Computed values

orthorhombic Ba$_{2}$CrS$_{4}$ in #62 by DFT-r2SCAN → ΔE$_{f}$ -1.76 eV/atom
tetragonal AgZn$_{6}$Al$_{17}$O$_{32}$ in #115 by DFT-r2SCAN → ρ$_{calc}$ 4.57 g/cm³, signed distance to the hull of all other phases (positive above) 47 meV atom⁻¹, atomisation energy per atom 5.79 eV/atom
trigonal In$_{11}$Si$_{12}$AsSe$_{36}$ in #150 by HSE06+D3 → volume per atom 23.5 Å³/atom
monoclinic Na$_{3}$B$_{4}$C$_{32}$ in #10 by DFT-r2SCAN → ρ$_{calc}$ 1.82 g/cm³, signed distance to the hull of all other phases (positive above) 38 meV atom⁻¹, atomisation energy per atom 7.01 eV/atom, electronic density of states at the Fermi level N(E$_{F}$) 0.08 per eV per atom
triclinic Sb$_{3}$AsS$_{4}$Br$_{4}$ in #1 by r2SCAN+rVV10 → ρ$_{calc}$ 4.61 g/cm³, signed distance to the hull of all other phases (positive above) 5 meV atom⁻¹, atomisation energy per atom 2.92 eV/atom
cubic HfPd in #221 by DFT-r2SCAN → incompressibility 163 GPa
trigonal NaZr$_{6}$C$_{2}$ in #164 by DFT-r2SCAN → ρ$_{calc}$ 5.37 g/cm³, signed distance to the hull of all other phases (positive above) 66 meV atom⁻¹, atomisation energy per atom 6.03 eV/atom, electronic density of states at the Fermi level N(E$_{F}$) 0.47 per eV per atom
trigonal Hf$_{12}$Al$_{4}$C$_{7}$ in #164 by DFT-r2SCAN → magnetization M 0.00 μB/atom
cubic YIrCuIn (110) surface in #216 by DFT-r2SCAN → WF 3.76 eV
monoclinic AcTaO$_{4}$ (010) surface in #15 by r2SCAN+rVV10 → E$_{surf}$ 0.86 J m⁻²
tetragonal RaWS$_{4}$ in #125 by DD-RSH-CAM with spin-orbit coupling → computed electronic band gap 2.93 eV
CsYAl2Sb2Te2 in P-3m1, (0001) surface by r2SCAN+rVV10 → semilocal ionization energy 1.33 eV, depth of the conduction band minimum below the vacuum level in semilocal DFT 0.41 eV